a 3-atom Zn cluster on β-Si3N4(10-10) with 4.5 NH2 and 4.5 NH per nm², lowest form found, unreacted with the surface / r²SCAN+rVV10 (remark: this method missed its lab check) / binding energy per atom against isolated adatoms (positive if bound) 0.26 eV / energy to detach one atom as an isolated adatom 0.64 eV / energy per atom relative to the bulk metal 1.19 eV / binding energy per atom against free atoms (positive if bound) 0.50 eV
amorphous In-Ga-Zn oxide (In:Ga:Zn = 2:1:2), O atom (bonded to 2 In, 1 Ga and 1 Zn at 1.85 to 2.58 Å), defect-free, quenched sample 6 / r²SCAN with semicore states (remark: such values missed their lab check; a learned potential made the glass) / quadrupole coupling C_Q of ¹⁷O 3.64 MHz
amorphous Ga-Zn mixed oxide with a molar Ga-to-Zn ratio of 1:1, Zn atom (bonded to 4 O at 1.89 to 2.01 Å), defect-free quenched configuration #3 / r²SCAN with semicore states (remark: such values missed their lab check; a learned potential made the glass) / quadrupole coupling C_Q of ⁶⁷Zn -20.0 MHz
Co(tmeda)Cl2 adsorbed on Co/Si-terminated CoSi2(110), tmeda: tetramethylethylenediamine / detailed balance with unit sticking on rev-vdW-DF2 (remark: this method missed its lab check on binding energies; some starts fell apart, so it may be short-lived) / log10 of the desorption rate constant in s⁻¹ (200 °C) -5.2 / log10 of the desorption rate constant in s⁻¹ (300 °C) -0.8 / log10 of the desorption rate constant in s⁻¹ (400 °C) 2.2
amorphous In-Zn mixed oxide with a molar In-to-Zn ratio of 2:1, O atom (bonded to 3 In and 1 Zn; 3.59 Å from the defect) at an O vacancy holding two H (charge +2; as one H on metal and a hydroxyl; the missing O was bonded to 4 In; nearest metals In at 2.1 Å, In at 2.3 Å, In at 2.3 Å, In at 2.7 Å and Zn at 3.7 Å) / DFT (r2SCAN) (remark: such values missed their lab check; a learned potential made the glass) / quadrupole coupling C_Q of ¹⁷O 0.96 MHz / field-gradient asymmetry η 0.56
Mo in Im-3m, W-N pair (W on Mo's site and interstitial N), 108-site supercell, 4.85 Å apart, sharing 1 host neighbour, N beside 6 Mo / DFT (r2SCAN) (remark: not checked against measurements) / binding energy (positive if they attract) 0.015 eV
HfC in Fm-3m, dissolved Pt, rich limits set by the pure elements or spontaneous vacancies, ignoring other compounds / PBEsol on r²SCAN geometries (remark: the same calculation in r2SCAN missed its lab check; this route is in doubt) / equilibrium activation energy of diffusion by Hf vacancies, from its most stable site (Hf-rich) 13.15 eV / equilibrium activation energy of diffusion by Hf vacancies, from its most stable site (C-rich) 10.50 eV
rhodium (Rh) in #225, Sb substitutional / optB86b-vdW on r²SCAN geometries (remark: not checked against measurements) / solution energy (against bulk Sb) -0.40 eV
B–O bond breaking by OH⁻(aq) in the B(OH)2-OSi(OH)3 cluster model of borosilicate glass, associative pathway, 6 additional explicit waters, etchant concentration 1 mol/L / r²SCAN-D4/SMD//B3LYP-D4 (remark: this method missed its lab check; the change with temperature is unreliable) / log10 of the Eyring rate per bond in s⁻¹ (80 °C, 1 mol/L of etchant) 7.2
amorphous InGaZnO4 with 6.9 OH/nm², band of the bend of OH bonded to two Zn (the higher in wavenumber of 2 such; one mode per cell) at the reacting site after the step O-MoO2Cl* + H2O → O-MoO2(OH)* + HCl (earlier: MoO2Cl2 binds at O-H and loses Cl as HCl), supercell cross-section 1.2 nm² / DFT (PBEsol) (remark: such values missed their lab check in r2SCAN+rVV10; one small patch, and a learned potential made the glass; the product may have lower forms) / harmonic wavenumber 1019 cm-1
copper (Cu) in #225, Bi diffusing by the vacancy mechanism, substitutional on the Cu site, paired with V_Cu / PBEsol on r²SCAN geometries (remark: not checked against measurements) / migration barrier (in all three dimensions) 0.93 eV / top of the highest hop in which the guest moves (above the lowest guest-vacancy pair) 0.26 eV / solute-vacancy binding energy (positive if they attract) 0.65 eV
intermediate in the aqueous cleavage of the Ge-Ge bond of Ge(GeH3)3-GeH3 (a cluster model of germanium) by NH2O⁻, 3 further explicit waters, etchant at 1 mol/L, direct path with no adduct; at this point: with the bond broken and a new group on the center / ωB97M-V/SMD//B3LYP-D4 / intrinsic atomic orbital charge on the central Ge 0.42 e / intrinsic atomic orbital charge on the leaving Ge -0.43 e / Ge-O Wiberg bond order (new bond) 0.66
4H-silicon carbide, F incorporated on the C sublattice next to Ge incorporated on the Si sublattice, 4H polytype, charge 0, spin 1/2, on the hexagonal site of Si and the quasi-cubic site of C, about C1 symmetry, nucleus: F with 1 Si at 1.65 Å, part of the defect, 2.27 Å from the atom with the most spin / hybrid DFT (HSE06) / net spin on the atom (in its Voronoi cell) 0.018 electrons / net s spin on the atom (in its PAW sphere) 0.001 electrons / net p spin on the atom (in its PAW sphere) 0.005 electrons
Pd2Si in P-62m, He migration by the interstitial mechanism, in the fastest direction, within the (001) plane, under 1 bar of He, as if the solution stayed dilute and no compound formed / RPBE + harmonic transition-state theory on rescaled r²SCAN geometries and vibrations (remark: not checked against measurements) / log10 of the permeability in atoms/(m s) (100 °C) -38.5 / log10 of the permeability in atoms/(m s) (400 °C) -14.2 / log10 of the permeability in atoms/(m s) (800 °C) -3.0
Al2O3-covered, cation-terminated In0.5Ga0.5As(001), O atom (bonded to 3 Al at 1.76 to 1.84 Å; 3.4 Å from the defect's centre; 2.3 Å into the amorphous Al2O3 from the interface) at a Ga dangling bond (backed by two As and one O) with added F (charge 0; 0.1 Å into the In0.5Ga0.5As from the interface) in a stack / PBEsol ΔSCF on HSE06 geometries (remark: atoms' shifts narrowly missed their lab check; one small model of the interface; the alloy is an ordered stand-in) / core-level O 1s binding-energy shift (relative to the mean line inside the amorphous Al2O3 without the defect) -0.30 eV / initial-state part of the O 1s shift (relative to the mean line inside the amorphous Al2O3 without the defect) -0.16 eV / final-state (screening) part of the O 1s shift (relative to the mean line inside the amorphous Al2O3 without the defect) -0.14 eV
monoclinic HfO2 in P21/c, Al on Hf's site next to S on O's site, charge -1, on the O site with 4 Hf at 2.14 to 2.25 Å, atom: Hf with 6 O at 2.02 to 2.25 Å and 1 S at 2.48 Å, 2.5 Å from the defect / PBEsol ΔSCF on r²SCAN geometries (remark: such values missed their lab check, which had only other elements; the frozen core may make Hf's shifts 10 to 20% too large) / core-level Hf 4f binding-energy shift (relative to the perfect crystal) -0.58 eV
non-crystalline In–Ga–Zn oxide with [In]:[Ga]:[Zn] = 1:4:1, Ga atom (bonded to 5 O; 3.74 Å from the defect) at interstitial H (charge -1; as H on metal; nearest metals Zn at 1.8 Å, In at 1.9 Å, Ga at 2.9 Å, Zn at 2.9 Å and In at 3.1 Å) / DFT (r2SCAN) (remark: such values missed their lab check; a learned potential made the glass; usually not the lowest form at this charge) / quadrupole coupling C_Q of ⁷¹Ga -12.0 MHz / field-gradient asymmetry η 0.38
wurtzite GaN alloyed with Mg and Si at 8.33% and 8.33% of the cation sites, respectively, (0001) layer biaxially strained by +2%, one Ga40Mg4Si4N48 quasirandom cell, no configurational averaging / DFT (LDA) (remark: not checked against measurements) / static permittivity perpendicular to c (at fixed strain) 10.49 / static permittivity along c (at fixed strain) 11.09
polar o-Hf0.5Zr0.5O2 with 3.12% of the cations replaced by Sr and 1.56% of the O sites left vacant as compensation, uniform switching with polar-spacer interchange, (111) film, ε_biax = +3%, one quasirandom Zr16Hf15SrO63 cell / DFT (r2SCAN) (remark: not checked against measurements) / switching barrier 33.1 meV per formula unit / energy of the reversed state relative to the start, with the dopants left in place 6.2 meV per formula unit / spontaneous polarization (half the charge switched along c) 37.4 μC/cm²
palladium (Pd) in #225, F interstitial, p(HF) = p(H2) = 1 bar, assuming no compound formation / PBEsol on rescaled r²SCAN geometries (remark: not checked against measurements; run without spin, though r2SCAN would give the crystal moments) / log10 of the solubility in F atoms per host atom (100 °C) -64.4 / log10 of the solubility in F atoms per host atom (400 °C) -37.6 / log10 of the solubility in F atoms per host atom (800 °C) -25.1
cubic yttrium oxide, N incorporated on the O sublattice next to N incorporated on the O sublattice, charge +1, spin 1/2, about C2 symmetry, nucleus: Y with 4 O at 2.25 Å and 2 N at 2.27 Å, 2.27 Å from the atom with the most spin / hybrid DFT (HSE06) (remark: the isotropic part lacks core polarization) / isotropic ⁸⁹Y hyperfine coupling a 5.50 MHz / axial ⁸⁹Y hyperfine coupling b (A∥ = a + 2b) -0.23 MHz
Hf(HBr)NBr2(ads) → HfNBr2(ads) + HBr(ads) on mixed-terminated (Hf/N) HfN(100) / harmonic transition-state theory on RPBE//rev-vdW-DF2 (remark: freeing the products takes more than this barrier; a reactant or product has no intact minimum) / log10 of the forward rate constant in s⁻¹ (200 °C) 12.1 / log10 of the forward rate constant in s⁻¹ (300 °C) 12.1 / log10 of the forward rate constant in s⁻¹ (400 °C) 12.2
substitutional Sn on an Ga site near the amorphous HfO2/amorphous InGa3Zn2O8 interface, 0.4 Å into the amorphous InGa3Zn2O8 from interface 2, at a site bonded to 4 O, Fermi level at the VBM of amorphous InGa3Zn2O8, against grey Sn and α-Ga / HISS (remark: one site in one model; not converged with the cell's size; a hybrid's energy for a metal is a doubtful reference; not checked against measurements) / formation energy (charge -1) 6.47 eV
V_O in a-Ga-Sn-Zn-O (Ga:Sn:Zn = 1:2:4), average over sites / DD-PBE0 (remark: a learned potential made the glass; leaves out levels buried in the valence band, so may be too shallow; some of its traps are shallow in r2SCAN, and may ionise in a larger cell) / filled Kohn-Sham defect level relative to the conduction band minimum (charge 0) -2.16 eV